Computed values

When a V_O–NH complex near the m-HfO₂(001)/a-SiO₂ interface (0.7 Å into the monoclinic HfO2 from interface 1) is calculated with HISS (remark: one site in one model; shallow levels aren't counted; the passivant doesn't stay bonded at the defect; the defect moves or rebonds away from this site; includes a wider rearrangement of the stack; a more oxidized form may be more stable), the q_stable at E_F = E_VBM of monoclinic HfO₂ is 6 e and the stable charge state at E_F = E_CBM of monoclinic HfO₂ is -2 e.